Computed values

Formula	Symmetry	Theory	Remark	Result
orthorhombic K2SiF2Br2Cl2	Fmmm	GGA-PBEsol	doubtful	reciprocal of the direction-averaged inverse hole effective mass 1.159 mₑ
orthorhombic Ti2Au2AlGa3	Fmmm	r²SCAN	-	theoretical band gap 0.0 eV